{"formula": "Mg5S4Te", "sg": "I-4m2", "case": "(100) surface, 8.3 Å film", "xc": "DFT (PBEsol)", "ionization potential [eV]": 5.14}
{"formula": "SnS2", "case": "sheet", "xc": "DFT (PBEsol)", "electron affinity [eV]": 5.20}
{"formula": "sphalerite ZnTe(110)", "case": "10.7-Å-thick slab", "xc": "PW91", "electron affinity [eV]": 3.40, "experimental value": "ZnTe (F-43m): electron affinity 3.5 eV (approximate value)"}
{"formula": "ThOSe", "sg": "P4/nmm", "case": "As_{Se} center, substitution level 1/8", "xc": "DFT (PBEsol)", "remark": "doubtful", "substitution energy [eV]": 2.44}
{"formula": "In2PSb", "sg": "P3m1", "xc": "DFT (PBE)", "volume [Å³ per atom]": 31.2}
{"formula": "monoclinic BiBaO3", "sg": "C2/m", "case": "C_{i} (q = 0) center, supercell size: 30 atoms", "xc": "DFT (PBE)", "density of states within about 0.4 eV of the Fermi level [states/eV per atom]": 0.043}
{"formula": "KCu3O2", "sg": "R-3m", "xc": "DFT (PBEsol)", "remark": "doubtful", "lattice constant c [Å]": 9.017, "mean distance from K to its 2 nearest neighbours [Å]": 2.568}
{"formula": "IrLaSi3", "sg": "I4mm", "case": "Va_{Si} (q = 0) center (4-fold site), supercell size: 25 atoms", "xc": "DFT (r2SCAN)", "density of states within about 0.4 eV of the Fermi level [states/eV per atom]": 0.338}
{"formula": "CdCaF4(11-20)", "sg": "R-3m", "case": "3.8-Å-thick slab", "xc": "HSE06@PBE", "calculated smallest direct gap [eV]": 6.600}
{"formula": "Sn3GeO8", "sg": "I-42m", "xc": "DFT (PBE)", "formation energy [eV per atom]": -1.47}
{"formula": "CuCo", "case": "film, in (11-20) orientation,, approximately 7 Å thick, with Ni on the outermost Co sites", "xc": "DFT (PBE)", "density of states within about 0.2 eV of the Fermi level [states/eV per atom]": 0.998, "spin polarisation near the Fermi level [%]": -71.64, "largest spin moment on one atom [μB]": 1.587}
{"formula": "GeSi5C5Sn", "sg": "P3m1", "case": "In substituting for Si (site 1 of 5), 1 in 15", "xc": "DFT (PBEsol)", "substitution energy [eV]": 1.28}
{"formula": "SnHfSr2O6", "sg": "I4/m", "xc": "HSE06@PBE", "calculated band gap [eV]": 5.92}
{"formula": "α-Sn", "sg": "Fd-3m", "case": "(001) surface, 9.8 Å film, hydrogen-capped", "xc": "DFT (PBEsol)", "calculated band gap [eV]": 0.60, "experimental value": "bulk Sn (α, Fd-3m): band gap 0.0 eV (0 K)"}
{"formula": "HfSTe", "sg": "P3m1", "case": "sheet, 5 layers", "xc": "PBE+D3(BJ)", "cleavage energy [J/m²]": 0.46}
{"formula": "Ga4Al3As7", "sg": "Cm", "case": "neutral Al vacancy (site 1 of 3), 42-atom cell, from the pure elements", "xc": "DFT (PBE)", "formation energy [eV]": 3.65}